Simulation summary

r2SCAN+rVV10 run on (100)-oriented ordered Mg0.8Zn0.2O surface (space group C2/m), 4.3 Å thick finished: conduction band minimum below the vacuum level = 3.65 eV
GGA-PBE run on SnGeSSe, two-dimensional (2D) nanosheet (remark: doubtful) finished: conduction band minimum below the vacuum level = 3.37 eV
HSE06@PBE run on (11-20)-oriented B2NP surface (space group R3m), 8.6 Å thick finished: conduction band minimum below the vacuum level = 4.10 eV
r²SCAN run on (11-20)-oriented ordered Ga0.6Al0.4P surface (space group R3m), 3.9 Å thick finished: conduction band minimum below the vacuum level = 3.72 eV
HSE run on (010)-oriented monoclinic indium orthotantalate surface, 11.6 Å thick finished: conduction band minimum below the vacuum level = 3.33 eV
GGA-PBE run on beta-Si3N4 (space group P63/m), (0001) surface, 7.3 Å film finished: conduction band minimum below the vacuum level = 3.80 eV; vs observed: Si3N4 (amorphous): electron affinity = 2.1 eV
PBE+D3(BJ) run on SiO2 (silicon dioxide), (110) slab, slab thickness of about 12 Å finished: conduction band minimum below the vacuum level = 4.37 eV
GGA-PBE run on (101)-oriented Zn2GeS4 surface (space group I-42m), 4.7 Å thick finished: conduction band minimum below the vacuum level = 3.40 eV
GGA-PBEsol run on (11-20)-oriented Ca2BaS3 surface (space group P-3m1), 8.3 Å thick finished: conduction band minimum below the vacuum level = 2.16 eV
revPBE+D3(BJ) run on beta-gallium monosulfide, two-dimensional (2D) nanosheet, 1 monolayer (remark: doubtful: the cell isn't fully relaxed) finished: conduction band minimum below the vacuum level = 3.52 eV
HSE06@PBE run on Li3PS2Se2 (space group Fmm2), (110) surface, 8.7 Å film (remark: doubtful: the step to a band edge, which was taken from another method's bands, may not hold here) finished: conduction band minimum below the vacuum level = 3.23 eV
r²SCAN run on (11-20)-oriented ordered PbS0.5Se0.5 surface (space group R-3m), 4.2 Å thick finished: conduction band minimum below the vacuum level = 3.03 eV